Computed values

formula & symmetry & method & result \\
\hline
tetragonal ZnPt2Co & I4/mmm & r2SCAN meta-GGA & density of states at the Fermi energy including spin-orbit interaction 0.40 per eV per atom; atomisation energy per atom including spin-orbit effects 4.43 eV atom⁻¹ \\
Ti5Ta & P-62m & r2SCAN meta-GGA & density of states at the Fermi energy including spin-orbit interaction 1.34 per eV per atom; atomisation energy per atom including spin-orbit effects 5.06 eV atom⁻¹ \\
orthorhombic AlPt5Fe2 & Pbam & r2SCAN meta-GGA & density of states at the Fermi energy including spin-orbit interaction 0.42 per eV per atom; atomisation energy per atom including spin-orbit effects 5.32 eV atom⁻¹ \\
monoclinic W2Ti2C3 & C2/m & r2SCAN meta-GGA & density of states at the Fermi energy including spin-orbit interaction 0.33 per eV per atom; atomisation energy per atom including spin-orbit effects 7.33 eV atom⁻¹ \\
Y2NiAu3Al4 & P-4m2 & r2SCAN meta-GGA & density of states at the Fermi energy including spin-orbit interaction 0.47 per eV per atom \\
cubic Sc6CBi2 & Fm-3m & r2SCAN meta-GGA & density of states at the Fermi energy including spin-orbit interaction 0.53 per eV per atom \\
BaLaAu2Sb2 & P63/mmc & r2SCAN+rVV10 & density of states at the Fermi energy including spin-orbit interaction 0.36 per eV per atom \\
tetragonal Zn8AuPt3 & I4/mmm & r2SCAN meta-GGA & density of states at the Fermi energy including spin-orbit interaction 0.27 per eV per atom \\
orthorhombic Pt6Pd5Ti & Immm & r2SCAN meta-GGA & density of states at the Fermi energy including spin-orbit interaction 1.18 per eV per atom \\
PtVTe2 & P21/c & r2SCAN+rVV10 & density of states at the Fermi energy including spin-orbit interaction 0.38 per eV per atom \\
tetragonal PbPt5Si & P4/mmm & r2SCAN meta-GGA & density of states at the Fermi energy including spin-orbit interaction 0.17 per eV per atom \\
orthorhombic Ir2Ni3La & Cmmm & r2SCAN meta-GGA & density of states at the Fermi energy including spin-orbit interaction 0.85 per eV per atom; atomisation energy per atom including spin-orbit effects 5.45 eV atom⁻¹ \\
trigonal BiHgAs & P3m1 & r2SCAN+rVV10 & density of states at the Fermi energy including spin-orbit interaction 0.30 per eV per atom \\
triclinic Cr2SnV3P6O24 & P1 & r2SCAN+U & density of states at the Fermi energy including spin-orbit interaction 0.27 per eV per atom \\
tetragonal Au3AgSc2 & P4mm & r2SCAN meta-GGA & density of states at the Fermi energy including spin-orbit interaction 0.32 per eV per atom \\
orthorhombic Zn2PtIr2MgY3 & Amm2 & r2SCAN meta-GGA & density of states at the Fermi energy including spin-orbit interaction 0.56 per eV per atom; atomisation energy per atom including spin-orbit effects 4.68 eV atom⁻¹ \\
tetragonal Bi2Ba2KO7 & I4mm & r2SCAN meta-GGA & density of states at the Fermi energy including spin-orbit interaction 0.11 per eV per atom \\
monoclinic Mo5W2V5 & C2/m & r2SCAN meta-GGA & density of states at the Fermi energy including spin-orbit interaction 0.59 per eV per atom \\
Ca2Mg3Pt2 & C2/m & r2SCAN meta-GGA & density of states at the Fermi energy including spin-orbit interaction 0.49 per eV per atom; atomisation energy per atom including spin-orbit effects 3.51 eV atom⁻¹ \\
tetragonal Ta4BAs & P4/mcc & r2SCAN meta-GGA & density of states at the Fermi energy including spin-orbit interaction 0.31 per eV per atom \\
tetragonal ZnCuPt4 & P4/mmm & r2SCAN meta-GGA & density of states at the Fermi energy including spin-orbit interaction 0.66 per eV per atom; atomisation energy per atom including spin-orbit effects 4.58 eV atom⁻¹ \\
orthorhombic AuPd4La & Cmmm & r2SCAN meta-GGA & density of states at the Fermi energy including spin-orbit interaction 0.48 per eV per atom \\
tetragonal PtRhNi4 & P4/mmm & r2SCAN meta-GGA & density of states at the Fermi energy including spin-orbit interaction 1.18 per eV per atom; atomisation energy per atom including spin-orbit effects 4.78 eV atom⁻¹ \\
monoclinic AuY4PSe2 & P2/m & r2SCAN meta-GGA & density of states at the Fermi energy including spin-orbit interaction 0.49 per eV per atom \\
orthorhombic Co2Y5Te2 & Cmcm & r2SCAN+rVV10 & density of states at the Fermi energy including spin-orbit interaction 0.65 per eV per atom \\
monoclinic Ga8AuAg2 & C2/m & r2SCAN meta-GGA & density of states at the Fermi energy including spin-orbit interaction 0.29 per eV per atom \\
monoclinic Sn4PaS7 & Cm & r2SCAN+rVV10 & density of states at the Fermi energy including spin-orbit interaction 0.41 per eV per atom \\
tetragonal Al4AgPt3Y2 & P-4m2 & r2SCAN meta-GGA & density of states at the Fermi energy including spin-orbit interaction 0.57 per eV per atom \\
orthorhombic InHf2B2 & Cmmm & r2SCAN meta-GGA & density of states at the Fermi energy including spin-orbit interaction 0.30 per eV per atom \\
Ca3Au2Ga4 & C2/m & r2SCAN meta-GGA & density of states at the Fermi energy including spin-orbit interaction 0.41 per eV per atom \\
monoclinic Ti2SbSe6 & C2/m & r2SCAN+rVV10 & density of states at the Fermi energy including spin-orbit interaction 0.24 per eV per atom \\
Sc5Ir2Sn4 & Pbam & r2SCAN meta-GGA & density of states at the Fermi energy including spin-orbit interaction 0.42 per eV per atom \\